{"compound": "lithium aluminum hydride (LiAlH4)", "space_group": "P-43m", "system": "(110)-oriented surface, 8.5 Å film", "method": "PBEsol", "distance between the film's outermost nuclei [Å]": 8.266, "shortest distance between two atoms [Å]": 1.606}
{"compound": "ErAs", "space_group": "Fm-3m", "system": "(110) surface, 4.0 Å film", "method": "PBEsol", "remark": "not the ground state", "mean distance to the nearest neighbour [Å]": 2.759, "distance between the film's outermost nuclei [Å]": 2.300, "shortest distance between two atoms [Å]": 2.759}
{"compound": "GeSi3O8", "space_group": "C2/m", "system": "neutral missing Si atom (v_Si) (site 1 of 2), 36-atom cell", "method": "SCAN", "calculated widest gap near the Fermi level [eV]": 4.189, "calculated gap between filled and empty levels [eV]": 0.000}
{"compound": "IrCoCu2Al4", "space_group": "Cmm2", "system": "neutral Ir vacancy, 32-atom cell, from the pure elements", "method": "PET-OMat-S (machine-learned potential)", "formation energy [eV]": 3.12}
{"compound": "(11-20)-oriented L11 CuNi surface", "space_group": "R-3m", "system": "6.2 Å film", "method": "LDA", "work function [eV]": 4.85}
{"compound": "(110)-oriented TaZrCN surface", "space_group": "P4/mmm", "system": "9.0 Å film", "method": "PBEsol", "surface energy [J/m²]": 1.73}
{"compound": "TaSi4C5", "space_group": "P3m1", "system": "N substituting for C (site 5 of 5), 1 in 20", "method": "PBEsol", "density of states within about 0.4 eV of the Fermi level [states/eV per atom]": 0.272}
{"compound": "Bi4AsTe3SeBr", "space_group": "Cm", "method": "PET-OMat-S+D3(BJ) (machine-learned potential)", "formation energy [eV per atom]": -0.24}
{"compound": "iron nitride (Fe4N)", "space_group": "Pm-3m", "system": "O on the N site (O_N), 25% O", "method": "PBEsol", "mean distance from the doped site to its 6 nearest neighbours [Å]": 1.895}
{"compound": "calcium ruthenium oxide (CaRuO3)", "space_group": "I4/mcm", "method": "PBEsol", "density of states within about 0.4 eV of the Fermi level [states/eV per atom]": 0.682, "spin polarisation near the Fermi level [%]": -10.71, "largest spin moment on one atom [μB]": 0.241}
{"compound": "(11-20)-oriented Al2GaP2As surface", "space_group": "P3m1", "system": "3.9 Å film", "method": "PBE+D3(BJ)", "calculated smallest direct gap [eV]": 2.184}
{"compound": "(010)-oriented FeB-type HfSi surface", "space_group": "Pnma", "system": "5.6 Å film", "method": "PBEsol", "surface energy [J/m²]": 2.07}
{"compound": "titanium ruthenium telluride (TiRuTe)", "space_group": "F-43m", "system": "(110)-oriented surface, 8.6 Å film", "method": "r2SCAN", "mean distance to the nearest neighbour [Å]": 2.513, "distance between the film's outermost nuclei [Å]": 6.996, "shortest distance between two atoms [Å]": 2.356}
{"compound": "(11-20)-oriented Hg2SSe surface", "space_group": "P3m1", "system": "8.5 Å film", "method": "PBEsol", "mean distance to the nearest neighbour [Å]": 2.516, "distance between the film's outermost nuclei [Å]": 6.999, "shortest distance between two atoms [Å]": 2.477}
{"compound": "Sb2SSeI2", "space_group": "P21/m", "method": "r2SCAN+rVV10", "remark": "doubtful: it includes the strain energy of another functional's geometry", "formation energy [eV per atom]": -0.52}
{"compound": "FeB-type YPt", "method": "PET-OMat-S (machine-learned potential)", "volume [Å³ per atom]": 22.3}